Simulation summary

| crystal | symmetry | method | remark | result |
|---|---|---|---|---|
| ordered GeS0.5Te0.5 | Cm | PBE | - | cell length a 7.470 Å; lattice parameter b 4.030 Å; lattice constant c 6.891 Å; crystal density 5.155 g/cc; nearest-neighbor distance averaged over all atoms 2.601 Å; β (conventional cell) 108.7 degrees |
| NS2SeTl3 | Cm | r2SCAN | doubtful: it includes the strain energy of another functional's geometry | E_form 0.0 eV per atom |